Within r²SCAN, tetragonal AlNi<sub>2</sub>Ti<sub>2</sub> (space group P4<sub>2</sub>/mnm) is found to have a L* value of 81, an a* of 1, a b* of 1 and a CIELAB chroma C* of 2. Within r²SCAN, Pd2PtSb (space group F-43m) is found to have a L* value of 74, an a* of 14, a b* of 4 and a CIELAB chroma C* of 14. Heusler AlTiPd<sub>2</sub> (space group Fm-3m) was studied in r²SCAN, where its L* value equals 74, its a* equals -7, its b* equals 5 and its CIELAB chroma C* equals 9. tetragonal PtNi<sub>9</sub>V<sub>2</sub> (space group P4/mmm) was studied in r²SCAN, where its L* value equals 88, its a* equals -1, its b* equals 1 and its CIELAB chroma C* equals 1. LaCuP2 (space group P4/nmm) was studied in r²SCAN, where its L* value equals 67, its a* equals 2, its b* equals -4 and its CIELAB chroma C* equals 4. Within r²SCAN, tetragonal CaSrSbF<sub>2</sub> (space group I4mm) is found to have a L* value of 81, an a* of -13, a b* of 63 and a CIELAB chroma C* of 65. Within r²SCAN, orthorhombic Zn<sub>3</sub>Pt<sub>2</sub>Sr<sub>3</sub> (space group Cmcm) is found to have a L* value of 77, an a* of -1, a b* of -2 and a CIELAB chroma C* of 2. Within r²SCAN, hexagonal Ga<sub>4</sub>Pd<sub>2</sub>Ba<sub>3</sub> (space group P-6m2) is found to have a L* value of 75, an a* of 2, a b* of 12 and a CIELAB chroma C* of 12. tetragonal Sn<sub>2</sub>Cu<sub>5</sub>Sc (space group P4/mmm) was studied in r²SCAN, where its L* value equals 82, its a* equals -2, its b* equals 4 and its CIELAB chroma C* equals 5. Within r²SCAN, LiY3S4 (space group Pm-3m) is found to have a L* value of 55, an a* of 30, a b* of 53 and a CIELAB chroma C* of 61. Within r²SCAN, monoclinic Rh<sub>4</sub>GeSb<sub>3</sub> (space group Pm) is found to have a L* value of 77, an a* of -1, a b* of 5 and a CIELAB chroma C* of 5. Within r²SCAN, cubic CoY<sub>3</sub>Sr (space group Pm-3m) is found to have a L* value of 77, an a* of 7, a b* of -4 and a CIELAB chroma C* of 7. Bi3Te4 (space group Cmmm) was studied in r²SCAN+rVV10, where its L* value equals 86, its a* equals -1, its b* equals 2 and its CIELAB chroma C* equals 2. Within r²SCAN, rhombohedral RhLaSi<sub>2</sub> (space group R-3m) is found to have a L* value of 69, an a* of 3, a b* of -2 and a CIELAB chroma C* of 4. monoclinic La<sub>6</sub>SiAs<sub>2</sub>Se<sub>3</sub> (space group C2/m) was studied in r²SCAN+rVV10, where its L* value equals 58, its a* equals -3, its b* equals -6 and its CIELAB chroma C* equals 7. orthorhombic Ga<sub>5</sub>InPd<sub>2</sub> (space group Immm) was studied in r²SCAN, where its L* value equals 86, its a* equals 1, its b* equals -1 and its CIELAB chroma C* equals 1.